First-principles data

When Y$_{2}$PtTe in R3m, no. 160 is calculated with HSEsol, the calculated electronic band gap is 0.00 eV.
When the (100) W$_{8}$Ru surface in I4/mmm, no. 139 (9.4 Å film) is calculated with DFT-r2SCAN, the calculated electronic band gap is 0.00 eV.